Cd2Hg2SSe2Te [Amm2] by Stillinger-Weber (force field) -> VRH shear modulus G 23.20 GPa, isotropic Young's modulus in the Voigt–Reuss–Hill (VRH) scheme 60.57 GPa, Voigt-Reuss-Hill Poisson ratio ν_VRH 0.305, longitudinal wave speed cL in a polycrystal 3.469 km/s, transverse acoustic velocity vT in polycrystalline form 1.837 km/s, θD from elastic constants 200.2 K
Gd3ZrO [P-4m2] by GGA-PBEsol -> average DOS within approximately ±0.4 eV of the Fermi level 1.063 states/eV per atom, VRH shear modulus G 42.02 GPa, isotropic Young's modulus in the Voigt–Reuss–Hill (VRH) scheme 107.1 GPa, stiffness matrix element C11 118.9 GPa, stiffness matrix element C12 58.57 GPa, stiffness matrix element C13 59.06 GPa
In4TeSe2S [Cm] by HSE06+D3(BJ) -> calculated smallest direct gap 1.116 eV, harmonic mean of the directional hole effective masses 0.267 mₑ, VRH shear modulus G 17.86 GPa, isotropic Young's modulus in the Voigt–Reuss–Hill (VRH) scheme 45.00 GPa, Voigt-Reuss-Hill Poisson ratio ν_VRH 0.260
Sc3Pd [Immm] by HSE12s -> calculated bandgap 0.00 eV
CsKH2S2 [Pm], +2% biaxial (100) strain at constant perpendicular cell length by GGA-PBEsol -> static dielectric constant κ 12.3
Ca2Cu4SeO3 [Cm] by r²SCAN (remark: without LO-TO splitting) -> maximum zone-center phonon frequency (no LO-TO splitting) 438 1/cm
Ti4GeC2Sb [P-6m2] by WC -> calculated bandgap 0.00 eV
SrAl4O7 [C2/c], under biaxial strain of +1% in the (001) plane by SCAN+rVV10 -> elastic strain energy 1.655 meV per atom, mean in-plane stress (negative in compression) 2.168 GPa